Computed values

At the DFT-LDA level, Fe3Au2 [No. 123] (remark: doubtful: it includes the strain energy of another functional's geometry) shows an energy of formation of 0.2 eV per atom.